DFT results

crystal	case	method	remark	result
a-Ga-Zn-O (cation ratio Ga:Zn = 1:2)	Zn atom (bonded to 3 O; to 4 O without the defect; 2.01 Å from the defect) at an O vacancy (charge 0; the missing O was bonded to 1 Ga and 2 Zn; nearest metals Ga at 1.5 Å, Zn at 1.6 Å, Zn at 2.0 Å, Ga at 3.1 Å and Zn at 3.6 Å)	DFT (r2SCAN)	not checked against measurements; a learned potential made the glass; with the core hole its sign may differ	initial-state Zn 1s core-level binding energy shift relative to the Zn average in the defect-free film 0.52 eV; Zn 1s binding energy shift in the initial-state approximation, relative to the same atom without the defect 0.90 eV
amorphous In-Ga-Zn oxide (In:Ga:Zn = 4:2:3)	Zn atom (bonded to 4 O; 2.97 Å from the defect) at an O vacancy (charge +2; the missing O was bonded to 1 In, 1 Ga and 1 Zn; nearest metals Zn at 2.1 Å, Ga at 2.4 Å, In at 2.5 Å, In at 3.0 Å and Zn at 3.0 Å)	DFT (r2SCAN)	not checked against measurements; a learned potential made the glass; without the cell's charged background, about 0.2 eV higher per unit of positive charge; with the core hole its sign may differ	initial-state Zn 1s core-level binding energy shift relative to the Zn average in the defect-free film 0.32 eV; Zn 1s binding energy shift in the initial-state approximation, relative to the same atom without the defect 0.29 eV
a-InGaZnO4 (cooling rate 270 K/ps)	Zn atom (with a share of the trapped electrons; neighbours O at 1.92, 2.10 and 2.19 Å; nearest metal In at 2.68 Å; 1.73 Å from the defect) at an O vacancy (charge 0; the missing O was bonded to 1 In and 3 Zn; nearest metals In at 1.4 Å, Zn at 1.7 Å, Zn at 2.1 Å, Zn at 2.4 Å and Ga at 3.7 Å)	DFT (r2SCAN)	not checked against measurements; a learned potential made the glass; with the core hole its sign may differ	initial-state Zn 1s core-level binding energy shift relative to the Zn average in the defect-free film 1.32 eV; Zn 1s binding energy shift in the initial-state approximation, relative to the same atom without the defect 1.06 eV
amorphous In-Zn oxide (In:Zn = 1:5)	Zn atom (bonded to 5 O; 2.51 Å from the defect) at interstitial H (charge +1; as a hydroxyl; nearest metals Zn at 2.4 Å, Zn at 2.5 Å, Zn at 2.6 Å, Zn at 2.6 Å and Zn at 2.7 Å)	DFT (r2SCAN)	not checked against measurements; a learned potential made the glass; includes a lasting rearrangement of the glass; without the cell's charged background, about 0.2 eV higher per unit of positive charge; with the core hole its sign may differ	initial-state Zn 1s core-level binding energy shift relative to the Zn average in the defect-free film -0.21 eV; Zn 1s binding energy shift in the initial-state approximation, relative to the same atom without the defect 0.03 eV
amorphous In-Ga-Zn oxide (In:Ga:Zn = 1:2:1)	Zn atom (with a share of the trapped electrons; neighbours O at 1.97, 2.02 and 2.22 Å; nearest metal Ga at 2.44 Å; 2.02 Å from the defect) at an O vacancy holding one H (charge -1; as H on metal; the missing O was bonded to 3 Ga; nearest metals Ga at 1.4 Å, Zn at 2.0 Å, Ga at 2.3 Å, Zn at 3.0 Å and Ga at 3.2 Å)	DFT (r2SCAN)	not checked against measurements; a learned potential made the glass; metals trap two of the electrons, and in HSE06 such forms are almost never as stable as charge +1; without the cell's charged background, about 0.2 eV higher per unit of positive charge; with the core hole its sign may differ	initial-state Zn 1s core-level binding energy shift relative to the Zn average in the defect-free film 0.74 eV; Zn 1s binding energy shift in the initial-state approximation, relative to the same atom without the defect 0.82 eV
non-crystalline In–Ga–Zn oxide with [In]:[Ga]:[Zn] = 1:1:4	Zn atom (neighbours O at 1.94, 1.98 and 2.01 Å; H at 1.62 Å; nearest metal Zn at 2.88 Å; 1.62 Å from the defect) at an O vacancy holding one H (charge -1; as H on metal; the missing O was bonded to 1 In and 3 Zn; nearest metals Zn at 1.6 Å, Zn at 1.8 Å, In at 2.0 Å, Zn at 2.1 Å and Zn at 3.5 Å)	DFT (r2SCAN)	not checked against measurements; a learned potential made the glass; it may ionize in a larger cell; metals trap two of the electrons, and in HSE06 such forms are almost never as stable as charge +1; without the cell's charged background, about 0.2 eV higher per unit of positive charge; with the core hole its sign may differ	initial-state Zn 1s core-level binding energy shift relative to the Zn average in the defect-free film 0.42 eV; Zn 1s binding energy shift in the initial-state approximation, relative to the same atom without the defect 0.63 eV
non-crystalline In–Ga–Zn oxide with [In]:[Ga]:[Zn] = 1:1:2	Zn atom (bonded to 4 O; 2.30 Å from the defect) at interstitial H (charge +1; as a hydroxyl; nearest metals Zn at 2.3 Å, In at 2.5 Å, Zn at 2.6 Å, In at 2.7 Å and Zn at 3.2 Å)	DFT (r2SCAN)	not checked against measurements; a learned potential made the glass; without the cell's charged background, about 0.2 eV higher per unit of positive charge; with the core hole its sign may differ	initial-state Zn 1s core-level binding energy shift relative to the Zn average in the defect-free film -0.28 eV; Zn 1s binding energy shift in the initial-state approximation, relative to the same atom without the defect 0.12 eV
a-In-Zn-O (cation ratio In:Zn = 1:3)	Zn atom (bonded to 4 O; 2.30 Å from the defect) at interstitial H (charge -1; as a hydroxyl; nearest metals Zn at 2.3 Å, Zn at 2.3 Å, Zn at 2.4 Å, Zn at 2.5 Å and Zn at 2.7 Å)	DFT (r2SCAN)	not checked against measurements; a learned potential made the glass; it may ionize in a larger cell; metals trap two of the electrons, and in HSE06 such forms are almost never as stable as charge +1; includes a lasting rearrangement of the glass; without the cell's charged background, about 0.2 eV higher per unit of positive charge; with the core hole its sign may differ	initial-state Zn 1s core-level binding energy shift relative to the Zn average in the defect-free film -0.25 eV; Zn 1s binding energy shift in the initial-state approximation, relative to the same atom without the defect -0.47 eV
non-crystalline In–Ga–Zn oxide with [In]:[Ga]:[Zn] = 5:1:3	Zn atom (neighbours O at 1.95, 1.95, 1.95 and 2.05 Å; nearest metal In at 2.92 Å), quenched structure 1, no defects	DFT (r2SCAN)	not checked against measurements; a learned potential made the glass	initial-state Zn 1s core-level binding energy shift relative to the Zn average in the defect-free film 0.10 eV
a-Ga-Zn-O (cation ratio Ga:Zn = 1:5)	Zn atom (bonded to 3 O; to 4 O without the defect; 2.69 Å from the defect) at an O vacancy (charge +2; the missing O was bonded to 1 Ga and 3 Zn; nearest metals Zn at 2.3 Å, Zn at 2.4 Å, Ga at 2.7 Å, Zn at 2.7 Å and Zn at 3.2 Å)	DFT (r2SCAN)	not checked against measurements; a learned potential made the glass; without the cell's charged background, about 0.2 eV higher per unit of positive charge; with the core hole its sign may differ	initial-state Zn 1s core-level binding energy shift relative to the Zn average in the defect-free film 0.80 eV; Zn 1s binding energy shift in the initial-state approximation, relative to the same atom without the defect 1.09 eV
non-crystalline In–Ga–Zn oxide with [In]:[Ga]:[Zn] = 2:1:2	Zn atom (bonded to 4 O; 3.22 Å from the defect) at interstitial H (charge -1; as H on metal; nearest metals In at 1.8 Å, Zn at 1.8 Å, In at 3.0 Å, Zn at 3.1 Å and Zn at 3.2 Å)	DFT (r2SCAN)	not checked against measurements; a learned potential made the glass; usually not the lowest form at this charge; without the cell's charged background, about 0.2 eV higher per unit of positive charge; with the core hole its sign may differ	initial-state Zn 1s core-level binding energy shift relative to the Zn average in the defect-free film 0.01 eV; Zn 1s binding energy shift in the initial-state approximation, relative to the same atom without the defect 0.04 eV
non-crystalline In–Ga–Zn oxide with [In]:[Ga]:[Zn] = 4:1:1	Zn atom (bonded to 5 O; to 4 O without the defect; 3.11 Å from the defect) at interstitial H (charge -1; as H on metal; nearest metals In at 1.8 Å, In at 1.9 Å, Zn at 3.1 Å, In at 3.3 Å and Ga at 3.3 Å)	DFT (r2SCAN)	not checked against measurements; a learned potential made the glass; usually not the lowest form at this charge; without the cell's charged background, about 0.2 eV higher per unit of positive charge; with the core hole its sign may differ	initial-state Zn 1s core-level binding energy shift relative to the Zn average in the defect-free film -0.13 eV; Zn 1s binding energy shift in the initial-state approximation, relative to the same atom without the defect -0.30 eV